First-principles data

1. O vacancy next to 2 N incorporated in place of 2 O near the interface of an amorphous SiO2 film on amorphous InGaZnO4 in model 2, 6.6 Å deep in a-InGaZnO4, measured from interface 1: r2SCAN meta-GGA (remark: one site in one model; a nearby site is lower; a lower state of another sort isn't counted; a lower structure may be missing; involves a charge at which two N have bonded as N2 or its anion; includes a wider rearrangement of the stack; an unsure charge correction; not checked against measurements) passivation reaction energy (negative if exothermic) exchanging atoms with N2 molecules and O2 molecules (Fermi level at mid-gap of amorphous InGaZnO4) 1.80 eV
2. O vacancy with 2 N in place of 2 O beside it near the interface of monoclinic HfO2(001) on amorphous SiO2, located in the monoclinic-phase HfO2, 0.2 Å off interface #1: HSE06 hybrid DFT (remark: one site in one model; the defect moves or rebonds away from this site; includes a wider rearrangement of the stack; not checked against measurements) passivation reaction energy (negative if exothermic) exchanging atoms with N2 molecules and O2 molecules (Fermi level at mid-gap of monoclinic HfO2) 9.07 eV